The recoil ejection of O from the surface of fluorinated In2O3(111) (bixbyite) with 3.4 μ-F per nm² (one trajectory, O atom with 3 O-In bonds to the surface, 0.63 Å down from the highest atom, given 7.707 eV at 25° from the outward surface normal, random unshadowed azimuth, cell area 1.78 nm², T = 0 K) was studied in r2SCAN molecular dynamics, where its kinetic energy of the O along the normal (at 6.69 fs) equals 5.49 eV, its kinetic energy of the O along the normal (at 13.16 fs) equals 3.83 eV, its kinetic energy of the O along the normal (at 21.05 fs) equals 2.24 eV, its kinetic energy of the O along the normal (at 32.16 fs) equals 1.30 eV, its kinetic energy of the O along the normal (at 47.5 fs) equals 0.64 eV and its kinetic energy of the O along the normal (at 67.94 fs) equals 0.35 eV.
Within r2SCAN molecular dynamics, the recoil ejection of O from the surface of adsorbate-free monoclinic ZrO2(-111) (one run with a 13.18 eV kick on the outermost O, 2-fold O-Zr bonded to the surface, 25° from the outward normal at a random open azimuth, 1.33 nm² surface cell at 0 K) is found to have a kinetic energy of the O along the normal (at 5.11 fs) of 9.16 eV, a kinetic energy of the O along the normal (at 9.92 fs) of 6.69 eV, a kinetic energy of the O along the normal (at 16.31 fs) of 4.35 eV, a kinetic energy of the O along the normal (at 23.44 fs) of 2.98 eV, a kinetic energy of the O along the normal (at 32.38 fs) of 1.96 eV and a kinetic energy of the O along the normal (at 44.7 fs) of 1.25 eV.